{"compound": "CsICl₂(11-20) surface", "space_group": "R-3m, #166", "system": "9.0 Å film", "method": "LDA", "ionization potential [eV]": 5.81}
{"compound": "Li₃Bi(0001) surface", "space_group": "P6₃/mmc, #194", "system": "8.5 Å film", "method": "SCAN", "ionization potential [eV]": 3.09, "experiment": "Li3Bi (Fm-3m): ionisation energy 3.6 eV (photoemissive threshold)"}
{"compound": "HInO₂(100) surface", "space_group": "Pmn2₁, #31", "system": "10.0 Å film", "method": "PBEsol", "ionization potential [eV]": 6.49}
{"compound": "Sb2SeTe2", "system": "sheet", "method": "PBEsol", "remark": "doubtful", "ionization potential [eV]": 5.47}
{"compound": "MgZn3O4", "space_group": "Amm2", "system": "(010) surface, 7.8 Å film", "method": "PBEsol", "ionization potential [eV]": 5.94}
{"compound": "periclase (MgO)", "system": "(001) facet, 12.7 Å film", "method": "HSE06", "ionization potential [eV]": 6.38, "experiment": "MgO (Fm-3m): ionisation energy 9.1 eV (UPS)"}
{"compound": "BiSbS₃", "space_group": "Cm, #8", "system": "ultrathin sheet, 1 layer", "method": "PBE+D3", "ionization potential [eV]": 6.08}
{"compound": "HfGeTe4", "space_group": "Cmc21", "system": "(110) surface, 11.5 Å film", "method": "PBE", "ionization potential [eV]": 4.76}